Computed values

r2SCAN+rVV10 run on ordered HgTe0.75Se0.25 (Pmn2_1) finished: E_f = -0.17 eV per atom
r2SCAN+rVV10 run on Mg4ZnSe5 (Cmc21) finished: ρ = 3.66 g/cm³, decomposition energy (negative if stable) = 19 meV per atom, cohesive energy = 3.56 eV per atom